Computed values

- barium cobalt vanadate in I41/acd, tetragonal, (110) facet, top layer half a plane of Ba2Co2, then 2 O, from the bulk band edges: hybrid DFT (HSE06) IP 5.95 eV
- EuBi2O4I in P4/mmm, (001) surface, ending in half a plane of I over Bi, from the bulk band edges: hybrid DFT (HSE06) IP 7.17 eV
- Sr3Ga2As4 in C2/c, monoclinic, (110) facet, top layer half a plane of Sr, then As, from the bulk band edges: r2SCAN+rVV10 IP 3.05 eV
- Cu2AlBS4 in I-4, (110) surface, ending in CuBS2 over S, from the bulk band edges: DFT (r2SCAN) IP 5.59 eV
- NbVO5 in Pnma, orthorhombic, (101) facet, top layer half a plane of O, then Nb, from the bulk band edges: DFT (r2SCAN) IP 8.84 eV
- Y4GeO8 in Pnma, orthorhombic, (010) facet, top layer O, then O, Y and Y2GeO4, from the bulk band edges: hybrid DFT (HSE06) IP 6.46 eV
- manganese(II) arsenate in P21/c, monoclinic, (10-4) facet, top layer half a plane of O, then half a plane of O and O, from the bulk band edges: r2SCAN+U IP 6.75 eV
- FePtSbO6 in P-31c, (10-10) surface, ending in half a plane of Fe2O4 over PtSbO4, from the bulk band edges: r2SCAN+U IP 6.50 eV
- magnesium telluride in F-43m, cubic, (210) facet, top layer half a plane of Te, then Mg, from the bulk band edges: hybrid DFT (HSE06) IP 6.97 eV
- chalcopyrite In0.5Ga0.5P, (110) facet, top layer P, then InGa, from the bulk band edges: hybrid DFT (HSE06) IP 5.66 eV
- CaGa2As2 in P63/mmc, hexagonal, (10-11) facet, top layer half a plane of CaGa2, then Ga, from the bulk band edges: DFT (r2SCAN) IP 3.29 eV
- perovskite praseodymium gallate, (100) facet, top layer 2 O, then Pr, from the bulk band edges: hybrid DFT (HSE06) (remark: 4f levels left out) IP 7.59 eV
- lanthanum diarsenide in P21/c, monoclinic, (12-1) facet, top layer La, then LaAs3, from the bulk band edges: hybrid DFT (HSE06) IP 3.71 eV
- Ba2LaSbO6 in R-3, (01-12) surface, ending in O over 2 Ba, from the bulk band edges: hybrid DFT (HSE06) IP 4.97 eV
- ordered Mg0.5Zn0.5Se in Pmc21, orthorhombic, (010) facet, top layer ZnSe, then MgSe, from the bulk band edges: r2SCAN+rVV10 IP 6.54 eV
- La2Fe2S5 in Cmc21, (100) surface, ending in La2Fe2S5 over La2Fe2S5, from the bulk band edges: hybrid DFT (HSE06) IP 4.85 eV
- half-Heusler ThNiSn, (100) facet, top layer ThSn, then Ni, from the bulk band edges: DFT (r2SCAN) IP 3.81 eV
- Cs(C2HO4)(C2H2O4)·2H2O in P-1, triclinic, (100) facet, top layer H (out of CsH2), then HO, from the bulk band edges: hybrid DFT (HSE06) IP 7.18 eV
- Ge3Si13 in P1, (12-1) surface, ending in Ge2Si6 over GeSi7, from the bulk band edges: DFT (r2SCAN) IP 5.05 eV
- C7H9Cl4Hg2NO in P-1, (100) surface, ending in H over Cl, O, H, Cl, C, H and HgC3H3, from the bulk band edges: r2SCAN+rVV10 IP 7.49 eV
- sodium hydrogen difluoride in Pnnm, orthorhombic, (010) facet, top layer F, then NaH, from the bulk band edges: DFT (r2SCAN) IP 9.23 eV
- CaMg3SiN4 in I41/a, tetragonal, (001) facet, top layer Ca, then N, from the bulk band edges: hybrid DFT (HSE06) IP 3.79 eV
- ZnRhF6 in R-3, rhombohedral, (0001) facet, top layer 3 F, then Rh, from the bulk band edges: DFT (r2SCAN) IP 9.12 eV
- copper diphosphide in P21/c, monoclinic, (001) facet, top layer CuP, then P, from the bulk band edges: hybrid DFT (HSE06) IP 5.37 eV